According to r2SCAN+rVV10, the band of the rock of CH3 bonded to Si (the highest in wavenumber of 3 such; 3 modes per cell) at the reacting site after the step Si-H* + SiMe3Cl → Si-SiMe3* + HCl on H-passivated Si(100)-2×1 surface made up of H–Si–Si–H dimers (lateral cell size 1.2 nm²) (remark: the product may have lower forms) has a harmonic vibrational frequency (intensity-weighted average) of 849 cm-1 and a harmonic vibrational frequency upon H-to-D isotopic substitution of 713 cm-1. At the r2SCAN+rVV10 level, the band of the bend of OH bonded to Hf and Si (one mode per cell) at the reacting site before the step O-H* + O-HfCl3* → (O)2HfCl2* + HCl (earlier: HfCl4 binds at O-H and loses Cl as HCl) on a-SiO2 (4.1 OH/nm²) (lateral cell size 1.5 nm²) (remark: such values missed their lab check in r2SCAN+rVV10; one small patch, and a learned potential made the glass) shows a harm. freq. of 1212 cm-1 and a harmonic vibrational frequency upon H-to-D isotopic substitution of 930 cm-1. At the RPBE at r2SCAN's lattice level, the In_Hf-Si_Hf associate in monoclinic hafnium oxide in #14 (charge -1, C1 symmetry, local vibrational mode: the 2nd highest of 2, mainly a stretch of O-Si) (remark: its lab check passed, but had no case like this; may lie within the host's longitudinal optical band) shows a harm. freq. of 837 cm-1. At the PBEsol at r2SCAN's lattice level, interstitial N in β-Ga2O3 in C2/m (charge +2, C1 symmetry, local vibrational mode: the highest of 2, mainly a stretch of O-N) (remark: its lab check passed, but had no case like this) shows a harm. freq. of 1265 cm-1. At the rev-vdW-DF2 level, the band of the symmetric C-H stretch of CH3 bonded to O (3 modes per cell) at the reacting site after the step N-H* + Hf(OMe)4 → N-Hf(OMe)3* + MeOH on (0001) face of beta-Si3N4 carrying 6.0 NH2 sites and 6.0 NH sites per nm² (lateral cell size 1.5 nm²) (remark: such values missed their lab check in r2SCAN+rVV10; the product may have lower forms) shows a harmonic vibrational frequency (intensity-weighted average) of 2846 cm-1. According to PBEsol at r2SCAN's lattice, C on Al's site next to Ga on Al's site in α-Al2O3 in R-3c (charge +1, C1 symmetry, local vibrational mode: the 3rd highest of 3, mostly of atoms other than the defect's C) (remark: its lab check passed, but had no case like this) has a harm. freq. of 1034 cm-1.